Calculated properties

crystal	symmetry	case	functional	remark	result
β-Ga<sub>2</sub>O<sub>3</sub>:Mn (C2/m) with [Mn] = 1.6×10²¹ cm⁻³ (4.17% of the Ga sites)	-	periodic array of neutral dopants, site beside 6 O, at the undoped r2SCAN lattice, site symmetry m, no spin-orbit coupling	r2SCAN	not checked against measurements; another form is close in energy, and other methods may prefer it	shift on doping of the lowest level into which the valence band edge splits (majority spin) -0.029 eV; spectral weight of the lowest level into which the valence band edge splits (majority spin) 77 %; shift on doping of the second-lowest level into which the valence band edge splits (majority spin) 0.082 eV; spectral weight of the second-lowest level into which the valence band edge splits (majority spin) 19 %
hydroxylated monoclinic HfO<sub>2</sub>(-111) slab carrying 2.3 bridging and 2.3 terminal OH groups per square nanometer	-	gain peak (mostly the wag of CH2 bonded to two C) in the infrared difference spectrum (after less before, reacting groups only, field normal to the surface, 20 cm-1 line width) of the step O-H* + Ru(EtCp)(dmpd) → O-Ru(EtCp)* + Hdmpd (dmpd = 2,4-dimethylpentadienyl), 1.3 nm² cell	r2SCAN+rVV10	not checked against measurements; the product may have lower forms	infrared intensity gained (per cell, as that of one line of the same height) 2.8 km/mol
amorphous gallium-zinc oxide (1:2 Ga:Zn)	-	Zn atom (bonded to 4 O; 2.68 Å from the defect) at interstitial H (charge +1; as a hydroxyl; nearest metals Ga at 2.2 Å, Ga at 2.4 Å, Zn at 2.5 Å, Zn at 2.7 Å and Zn at 2.9 Å)	r2SCAN	such values missed their lab check; a learned potential made the glass; the sign means little, as η is near 1	quadrupole coupling C_Q of ⁶⁷Zn -23.2 MHz; field-gradient asymmetry η 0.98
gaseous Nb(vinyl)Cl4	-	name: tetrachloro(vinyl)niobium	G0W0@ωB97X-D3(BJ)//ωB97X-D3(BJ)	not checked against measurements	binding energy of occupied level 13 (counted from the highest, with levels of like energy grouped) 16.3 eV; binding energy of occupied level 14 (counted from the highest, with levels of like energy grouped) 19.4 eV; binding energy of occupied level 15 (counted from the highest, with levels of like energy grouped) 24.6 eV; binding energy of occupied level 16 (counted from the highest, with levels of like energy grouped) 24.7 eV; binding energy of occupied level 17 (counted from the highest, with levels of like energy grouped) 25.2 eV
interstitial H in amorphous InGaZnO4	-	168-atom sample no. 1, Fermi level at the conduction band minimum, against ½H2	HISS	a learned potential made the glass; the activation energy is too high, to judge by measurements	lowest formation energy plus long-range migration barrier (charge +1) 0.70 eV
OH-terminated α-cristobalite SiO<sub>2</sub>(101) bearing 4.9 single Si–OH groups per square nanometer	-	N atom (in C2H7Cl2HfN2; bonded to H, N and Hf) of the adsorbed product of the step O-HfCl3* + Me2NNH2 → O-HfCl2(NHNMe2)* + HCl (earlier: HfCl4 binds at O-H and loses Cl as HCl), coverage 0.61 per nm²	r2SCAN on r2SCAN+rVV10 geometries	the product may have lower forms	Bader charge of N (ground state) -0.91 e; Bader charge of N (with the core hole, counting its charge) -0.89 e; adsorbate's gain of Bader electrons with the core hole (which overstates the charge transfer) 0.13
WN	Pm-3m	Ca impurity, rich limits set by the pure elements or spontaneous vacancies, ignoring other compounds	r2SCAN	not checked against measurements	equilibrium activation energy of diffusion as an interstitial, from its most stable site (W-rich) 6.62 eV; equilibrium activation energy of diffusion as an interstitial, from its most stable site (N-rich) 6.62 eV
aqueous Ge-O scission with F⁻ as the etching species (Ge(OH)<sub>3</sub>-OGe(OH)<sub>3</sub> cluster for GeO<sub>2</sub>)	-	6 further explicit waters, etchant at 1 mol/L, an alternative to the lowest path found, associative path	LC-ωPBE-D3(BJ)/SMD//B3LYP-D4	this method missed its lab check	Gibbs energy barrier at 25 °C (largest rise from the reactants or any minimum reached first) 61.7 kJ/mol
surface reaction ZrCpCl3* + AlI<sub>2</sub>* → ZrCpCl2* + AlClI<sub>2</sub>* on the Al-terminated (110) surface of D0_23 ZrAl<sub>3</sub>	-	-	rev-vdW-DF2	this method missed its lab check	activation barrier from the separately adsorbed reactants 0.24 eV
β-Si<sub>3</sub>N<sub>4</sub>(0001) surface with 6.0 NH<sub>2</sub>/nm² and 6.0 NH/nm²	-	reaction N-SiH(NH2)2* + NH3 → N-Si(NH2)3* + H2 (co-reactant's ligand exchange; following N-H* + SiH2Cl2 → N-SiH2Cl* + HCl and then N-SiH2Cl* + NH3 → N-SiH2(NH2)* + HCl and then N-SiH2(NH2)* + NH3 → N-SiH(NH2)2* + H2; the grafted Si is bonded to one NH of the surface), 1.50 nm² cell	HSE06-D3(BJ)//r2SCAN+rVV10 with a ωB97M-V cluster correction	r2SCAN+rVV10 missed its lab check on barriers; a higher saddle may lie on the way	activation barrier (from the adsorbed state) 1.66 eV; transition-state energy (relative to the separated reactants) 1.31 eV; reverse barrier (from the adsorbed products) 1.87 eV
Na<sub>2</sub>Si<sub>2</sub>O<sub>5</sub> glass	-	one Ar atom, at one cell's lowest site, centred 2.63 Å from the nearest atom of the undisturbed glass, closest contact Ar to Na 2.80 Å, at rest	r2SCAN+rVV10	a learned potential made the glass	harmonic wavenumber of the guest with the glass held still (highest mode) 170 cm-1; harmonic wavenumber of the guest with the glass held still (2nd highest mode) 100 cm-1; harmonic wavenumber of the guest with the glass held still (3rd highest mode) 80 cm-1
Ga<sub>2</sub>O<sub>3</sub> glass	-	reaction Ga-O + H2 → Ga-H + H-O of one molecule with one Ga-O bond, at one 1.79 Å bond picked for a low transition state, with the attacked Ga bonded to 4 O, and the leaving O to 2 Ga at an angle of 103° to the bond	transition-state theory on r2SCAN+rVV10	not checked against measurements; a learned potential made the glass; other bonds change too; reducing the cations instead may be far more favourable; no tunnelling or back reaction	log10 of the prefactor in s⁻¹ (including the zero-point term, 25 °C) 10.6; log10 of the prefactor in s⁻¹ (including the zero-point term, 400 °C) 10.7; log10 of the prefactor in s⁻¹ (including the zero-point term, 900 °C) 10.6
Ge-Ge scission by OH⁻(aq) (Ge model cluster: Ge(GeH<sub>3</sub>)(OH)<sub>2</sub>-GeH<sub>3</sub>)	-	no further explicit waters, etchant at 1 mol/L, associative path	ωB97M-V/SMD//B3LYP-D4	this method missed its lab check; with so few waters the separated reactants lie too high, so the etchant seems too reactive	Gibbs energy of the reactant complex relative to the separated reactants (25 °C) -22.9 kJ/mol; Gibbs energy of the first transition state relative to the separated reactants (Ge-O forms and H transfer, 25 °C) 7.6 kJ/mol; Gibbs energy of the first intermediate relative to the separated reactants (adduct, 25 °C) -15.7 kJ/mol; Gibbs energy of the second transition state relative to the separated reactants (Ge-Ge breaks, 25 °C) -0.6 kJ/mol; Gibbs energy of the second intermediate relative to the separated reactants (with the bond broken and a new group on the center, 25 °C) -10.2 kJ/mol; Gibbs energy of the third transition state relative to the separated reactants (H transfer, 25 °C) 26.8 kJ/mol
an As vacancy near the interface of Al2O3 on In0.5Ga0.5As(110)	-	7.1 Å into the In0.5Ga0.5As from interface 1, the upper (110) face of In0.5Ga0.5As against Al2O3, at a site bonded to 2 Ga + 2 In	r2SCAN	one site in one model; the same calculation in HSE06 missed its lab check	effective correlation energy U (charge +1) 1.22 eV; effective correlation energy U (charge 0) -0.21 eV
Ti migration along the Σ5 (210)[001] symmetric tilt grain boundary in fcc Cu	-	-	r2SCAN	this method missed its lab check; may depend on the cell's width	activation energy in the easiest direction minus the bulk's -0.84 eV; activation energy in the easiest direction minus the bulk's, plus the segregation energy -1.23 eV
OsSi	Pm-3m	suspended 1.15 nm diameter [100]-oriented nanowire, 24 atoms per repeat, as Os12Si12, 300 K, current along the wire	RPBE on rescaled r2SCAN geometries	not checked against measurements; run without spin, though it may be magnetic	ballistic conductance (Fermi level shifted by -0.2 eV) 9.80 G₀; ballistic conductance (Fermi level shifted by -0.1 eV) 10.3 G₀; ballistic conductance (Fermi level shifted by +0.1 eV) 11.2 G₀; ballistic conductance (Fermi level shifted by +0.2 eV) 10.7 G₀
PtAl	P213	free-standing 1.22 nm thick (100) film, 10 atomic layers, both faces Al/Pt-terminated and cut 0.92 Å above the next Al/Pt layer, with 4.2 N atoms/nm² adsorbed in an ordered layer on the top face, 300 K, current along the more conductive in-plane <100> axis	PBEsol + non-self-consistent spin-orbit coupling on rescaled r2SCAN geometries	not checked against measurements	ballistic conductance per width 3.69 G₀/nm; ballistic conductance per cross-sectional area 0.235 ×10¹⁵ S/m²; ratio to the bulk's ballistic conductance per area 1.19; ratio to the bulk's conductivity (at the same constant relaxation time) 0.941; ratio to the clean film's ballistic conductance (along the same crystal direction) 0.793
layered hexagonal phase of Al<sub>0.67</sub>Sc<sub>0.33</sub>N containing zinc at 4.17% and silicon at 4.17% of the cation sites, constrained to stay flat	-	stress-free, one quasi-random Al28Sc16Si2Zn2N48 cell	LDA	not checked against measurements	energy relative to the wurtzite phase 40.7 meV per formula unit
one F atom on an unsupported h-BN monolayer with a 21.8° misorientation tilt boundary of five- and seven-membered rings bearing N–N bonds	-	the relaxed defect's two sides differ, and one is called the upper	RPBE-D3(0) on r2SCAN+rVV10 geometries	barely checked against measurements	binding energy (at its deepest site, against the free atom, positive if bound) 3.17 eV; energy relative to ½ F2 (at its deepest site) -2.19 eV; energy relative to an adatom on the pristine sheet (at its deepest site) -1.37 eV
Be on W's site in amorphous WSi2	-	mean over sites	RPBE on r2SCAN geometries	not checked against measurements; a learned potential made the glass; some hops differ from the host atom's; only 2 sites gave a value; sites were chosen for an easy hop of the host's atom	binding energy to a neighbouring W vacancy (positive if they attract) 0.00 eV; activation energy of the vacancy hop relative to W's own (barrier difference less binding) -1.06 eV
interstitial H in amorphous In-Ga-Zn oxide (In:Ga:Zn = 4:1:1)	-	174-atom sample no. 1	DD-PBE0 + transition-state theory with r2SCAN prefactors	a learned potential made the glass; the activation energy is too high, to judge by measurements	log10 of the defect's diffusivity in cm²/s (charge +1, at 100 °C) -21.9; log10 of the defect's diffusivity in cm²/s (charge +1, at 200 °C) -17.4
elementary step CH<sub>3</sub>OH* → CH<sub>3</sub>* + OH* over Ir(111) in the presence of 2.9 preadsorbed CH<sub>2</sub>CHCH<sub>2</sub> species per nm²	-	1.03 nm² cell	RPBE//rev-vdW-DF2	the program warned about an electronic state; a lower path, on which other bonds change too, may exist	reverse activation barrier from the separately adsorbed products 1.99 eV; energy of the transition state relative to the gas-phase reactant 2.60 eV
amorphous Zr<sub>2</sub>Al<sub>2</sub>O<sub>7</sub> with one added Ag atom	-	charge 0, mean over cells	r2SCAN	a learned potential made the glass; charge or spin leaves the guest in some cells	Bader charge of Ag (at the transition state of migration) 0.36 e; net spin moment (at the transition state of migration) 1 μB; distance from Ag to its nearest atom (at the transition state of migration) 2.14 Å; strain energy of the glass (at the transition state of migration) 2.81 eV
β-ZrF4(100)	-	reaction Zr* + 4 F* + CH3COOH(g) → Zr vacancy + ZrF3(CH3COO)(g) + HF(g) at a top Zr atom (originally bonded to 6 F), 1.54 nm² cell	HSE06-D3(BJ)//r2SCAN+rVV10	r2SCAN+rVV10 missed its lab check on which materials etch	overall reaction energy per atom removed 3.21 eV
the reaction CH3OH* → CH2OH* + H* on Mo(321) precovered with 6.3 Br per nm²	-	1.11 nm² cell	RPBE//rev-vdW-DF2	the layer rearranges into a higher form than its reference, and a lower one may exist	activation barrier from the adsorbed reactant 1.13 eV; reverse activation barrier from the separately adsorbed products 0.81 eV; energy of the transition state less that on the clean surface, both relative to the gas 0.81 eV
the reaction Zr(cyclo[CCHCHCHCH])(Cp)* → Zr(Cp)* + cyclo[CCHCHCHCH]* on Si-terminated ZrSi2(021) (axes c < a < b)	-	-	r2SCAN+rVV10//rev-vdW-DF2	this method puts whole depositions too far uphill	reaction energy (each species adsorbed separately) 0.53 eV
out-diffusion of oxygen at the (0001) face of ruthenium	-	the most weakly bound atom of an adsorbed layer of 10.5 O atoms/nm² (6 per cell), with the others left on the surface, from its most stable site up to 2.15 Å deep to that on the surface	rev-vdW-DF2	not checked against measurements	overall barrier (without zero-point energy) 1.40 eV; zero-point correction to the barrier -0.05 eV; rate prefactor (300 °C) 1.2e+13 s⁻¹
rhombohedral LaAlO<sub>3</sub>	R-3c	vacancy–N complex (V<sub>Al</sub>–N<sub>O</sub>), charge +2, C1 symmetry	HSE06 at r2SCAN's lattice	-	mean distance from N to 2 O neighbours (for the defect's N) 1.247 Å
TiN	Fm-3m	V_N–C complex, C next to 6 Ti, including the vacancy's formation, C taken from CH4 with release of H2, removed N referred to the pure element	r2SCAN	not checked against measurements	solution energy (without zero-point energy) 2.90 eV; solution energy (with zero-point energy) 2.35 eV
Sr-Sn co-doped wurtzite GaN with 8.33% Sr and 8.33% Sn on the cation sites	-	stress-free, one quasi-random Ga40Sr4Sn4N48 cell	r2SCAN+rVV10	this method missed its lab check	optical permittivity perpendicular to c 5.85; optical permittivity along c 6.02
amorphous indium-zinc oxide (5:1 In:Zn)	-	O atom (bonded to 3 In; 3.83 Å from the defect) at an O vacancy holding two H (charge 0; as two H on metals; the missing O was bonded to 2 In and 1 Zn; nearest metals Zn at 1.9 Å, In at 2.2 Å, In at 2.4 Å, Zn at 3.2 Å and In at 3.4 Å)	r2SCAN	such values missed their lab check; a learned potential made the glass; the structure isn't a minimum in HSE06	quadrupole coupling C_Q of ¹⁷O 4.98 MHz; field-gradient asymmetry η 0.41
amorphous gallium-zinc oxide (5:1 Ga:Zn)	-	Ga atom (bonded to 4 O; 2.69 Å from the defect) at an O vacancy holding two H (charge +2; as one H on metal and a hydroxyl; the missing O was bonded to 3 Ga; nearest metals Ga at 1.8 Å, Ga at 2.0 Å, Ga at 2.2 Å, Ga at 3.1 Å and Zn at 3.6 Å)	HSE06 on r2SCAN geometries	such values missed their lab check; a learned potential made the glass	quadrupole coupling C_Q of ⁷¹Ga 10.4 MHz